First-principles data

kyanite-type Al2GeO5 (P-1) / DFT (r2SCAN) / E_form: -2.76 eV atom⁻¹
KPb(CO3)F (P-6m2, hexagonal) / DFT (r2SCAN) / E_form: -1.92 eV atom⁻¹
RbNa2 (P4/nmm, tetragonal) / vdW-DF3-opt2 / E_form: 0.03 eV atom⁻¹
HgTl2Sb (P4/nmm) / DFT (r2SCAN) / E_form: 0.01 eV atom⁻¹
Na6SnSb (P-6m2, hexagonal) / DFT (r2SCAN) / E_form: -0.37 eV atom⁻¹
LuZn3AuSe5 (P3m1) / r²SCAN+rVV10 / E_form: -0.95 eV atom⁻¹
antiperovskite Ca3BiN (Pm-3m) / DFT (PBEsol) / E_form: -1.11 eV atom⁻¹
BaIn2Te4 (P1, triclinic) / r²SCAN+rVV10 / E_form: -0.88 eV atom⁻¹
KNa2Cu3P2 (R-3m, rhombohedral) / r²SCAN+rVV10 / E_form: -0.42 eV atom⁻¹
hydrogen bromide phase III / DFT (r2SCAN) / E_form: -0.27 eV atom⁻¹
K2LiAlH6 (Fm-3m, cubic) / r²SCAN+rVV10 / E_form: -0.38 eV atom⁻¹
γ-brass Au5Cd8 / DFT (r2SCAN) / E_form: -0.16 eV atom⁻¹